Simulation summary

IrOs/a-HfSiO4
functional: r2SCAN meta-GGA
remark: a learned potential made the glass; this method failed a lab check: effective work function on HfO₂
effective work function (EWF): 5.05 eV

BaPt/a-HfSiO4
functional: r2SCAN meta-GGA
remark: a learned potential made the glass; this method failed a lab check: effective work function on HfO₂
effective work function (EWF): 3.79 eV

Re3Hf/a-ZrO2
functional: r2SCAN meta-GGA
remark: a learned potential made the glass; this method failed a lab check: effective work function on HfO₂
effective work function (EWF): 3.87 eV

Pt3Ni/a-HfSiO4
functional: r2SCAN meta-GGA
remark: a learned potential made the glass; this method failed a lab check: effective work function on HfO₂
effective work function (EWF): 5.28 eV

IrPt/a-HfO2
functional: r2SCAN meta-GGA
remark: a learned potential made the glass; this method failed a lab check: effective work function on HfO₂
effective work function (EWF): 5.09 eV

PtZr/a-SiO2
functional: r2SCAN meta-GGA
remark: a learned potential made the glass
effective work function (EWF): 3.66 eV
electrode work function (WF) after interface cleavage: 3.44 eV
W_sep (unrelaxed): 1.83 J m⁻²

Mg3Sr on amorphous HfO2
functional: r2SCAN meta-GGA
remark: a learned potential made the glass; this method failed a lab check: effective work function on HfO₂
effective work function (EWF): 3.29 eV

Pt3Ti/a-ZrO2
functional: r2SCAN meta-GGA
remark: a learned potential made the glass; this method failed a lab check: effective work function on HfO₂
effective work function (EWF): 4.66 eV

Mg3Pt/a-Al2O3
functional: r2SCAN meta-GGA
remark: a learned potential made the glass; this method failed a lab check: effective work function on HfO₂
effective work function (EWF): 3.44 eV

Sc3Au/a-ZrO2
functional: r2SCAN meta-GGA
remark: a learned potential made the glass; this method failed a lab check: effective work function on HfO₂
effective work function (EWF): 3.65 eV

Ir3Al/a-ZrO2
functional: r2SCAN meta-GGA
remark: a learned potential made the glass; this method failed a lab check: effective work function on HfO₂
effective work function (EWF): 4.53 eV

HfPt/a-ZrO2
functional: r2SCAN meta-GGA
remark: a learned potential made the glass; this method failed a lab check: effective work function on HfO₂
effective work function (EWF): 3.75 eV

Mg3Ca/a-Al2O3
functional: r2SCAN meta-GGA
remark: a learned potential made the glass; this method failed a lab check: effective work function on HfO₂
effective work function (EWF): 3.33 eV

PtV on amorphous ZrO2
functional: r2SCAN meta-GGA
remark: a learned potential made the glass; this method failed a lab check: effective work function on HfO₂
effective work function (EWF): 4.30 eV

MgRu on amorphous SiO2
functional: r2SCAN meta-GGA
remark: a learned potential made the glass
effective work function (EWF): 3.26 eV
electrode work function (WF) after interface cleavage: 3.21 eV
W_sep (unrelaxed): 1.31 J m⁻²

SbW/a-HfO2
functional: r2SCAN meta-GGA
remark: a learned potential made the glass; this method failed a lab check: effective work function on HfO₂
effective work function (EWF): 4.47 eV

Pt3Bi on amorphous HfSiO4
functional: r2SCAN meta-GGA
remark: a learned potential made the glass; this method failed a lab check: effective work function on HfO₂
effective work function (EWF): 4.99 eV

Al3Ba/a-Al2O3
functional: r2SCAN meta-GGA
remark: a learned potential made the glass; this method failed a lab check: effective work function on HfO₂
effective work function (EWF): 3.31 eV

PbW/a-Al2O3
functional: r2SCAN meta-GGA
remark: a learned potential made the glass; this method failed a lab check: effective work function on HfO₂
effective work function (EWF): 4.14 eV

Mg/a-HfO2
functional: r2SCAN meta-GGA
remark: a learned potential made the glass; this method failed a lab check: effective work function on HfO₂
effective work function (EWF): 3.23 eV

PtRh/a-Al2O3
functional: r2SCAN meta-GGA
remark: a learned potential made the glass; this method failed a lab check: effective work function on HfO₂
effective work function (EWF): 5.03 eV

BePt/a-SiO2
functional: r2SCAN meta-GGA
remark: a learned potential made the glass
effective work function (EWF): 4.53 eV
electrode work function (WF) after interface cleavage: 4.64 eV
W_sep (unrelaxed): 1.21 J m⁻²

AlBa/a-HfSiO4
functional: r2SCAN meta-GGA
remark: a learned potential made the glass; this method failed a lab check: effective work function on HfO₂
effective work function (EWF): 3.51 eV

Cu/a-Al2O3
functional: r2SCAN meta-GGA
remark: a learned potential made the glass; this method failed a lab check: effective work function on HfO₂
effective work function (EWF): 4.11 eV